First-principles data

1. germanium [Fd-3m], P_Ge at the (111) CTB, charge 0, with its carrier, as in a heavily doped crystal, relative to its site in the bulk: HSE06 on r2SCAN geometries (VASP) (remark: not checked against measurements; the cell has little or no gap) relative energy of the site with local hexagonal stacking at a distance of 1.2 Å from the middle of the fault -0.031 eV, site energy at 2.1 Å from the fault center (cubic stacking) -0.037 eV
2. silicon carbide [P63mc], Pb substituting for Si at the (0001) single Shockley-type stacking fault, (3,1) in Zhdanov notation,, 4H polytype, Zhdanov numbers counted towards the Si face, charge 0, relative to its hexagonal site in the bulk: HSE06 on r2SCAN geometries (VASP) (remark: not checked against measurements) relative energy of the site in a cubic-stacked layer 0.9 Å from the fault centre towards the anion-terminated face 0.050 eV, site energy at 1.6 Å from the fault center toward the cation face (hexagonal stacking) 0.001 eV